First-principles data

| crystal | space group | case | theory | result |
|---|---|---|---|---|
| C₂H₆S₂ | No. 19 | - | rVV10 | directionally averaged hole effective mass (harmonic mean) 4.072 m_e |
| Al₂Rh₃Fe | No. 123 | - | rSCAN | total magnetic moment per atom 0.7 Bohr magnetons per atom |
| Ni₃RuCaO₈ | No. 166 | on the lattice of BaRuNi3O8 | r²SCAN | total magnetic moment per atom 0.5 Bohr magnetons per atom |
| Tl₂Fe | No. 141 | - | PBEsol | ρ 11.32 g/cm^3; average nearest-neighbor distance ⟨d_NN⟩ 2.634 Å; lattice parameter along the a axis 5.249 Å; c-axis lattice parameter 9.898 Å; mean distance between the thallium site and the 10 closest atoms 3.277 Å |
| C₆H₃F₃ | No. 15 | at 6 GPa | HSE12 | average electron effective mass 2.58 m_e |
| ZnMg₇ | No. 187 | -0.5% uniaxial strain along [1-100] | BEEF-vdW | energy relative to the unstrained structure 0.072 meV per atom; uniaxial normal stress (compression negative) -0.316 GPa |
| Ti₂PtCoSi₄ | No. 6 | - | PBEsol | heat of formation -0.6 eV per atom |
| Rh₂NbZr₂ | No. 71 | - | HSE06 | computed band gap 0.0 eV |